{"compound": "palladium(II) metaarsenate", "space_group": "P3̄1m, No. 162", "method": "DFT (PBEsol)", "volume [Å^3/atom]": 10.6}
{"compound": "Zn₅Hg₂Se₂Te₅", "space_group": "P1, No. 1", "system": "neutral Te-on-Se antisite (Te_Se) (next to 4 Zn), 28-atom cell", "method": "r2SCAN meta-GGA", "average outward movement of the atoms coordinating the defect site [Å]": 0.133, "max. displacement of host atoms [Å]": 0.156}
{"compound": "(100)-oriented ScSeS surface", "space_group": "P1̄, No. 2", "system": "7.4 Å film", "method": "HSE06 hybrid DFT", "average nearest-neighbor distance ⟨dNN⟩ [Å]": 2.423, "film thickness measured between the outermost atomic centers [Å]": 6.194, "minimum interatomic distance [Å]": 2.384}
{"compound": "Fr2PoCl4Br2", "space_group": "I4/mmm", "system": "(101) surface, 12.4 Å film", "method": "r2SCAN meta-GGA", "ionization potential [eV]": 6.60}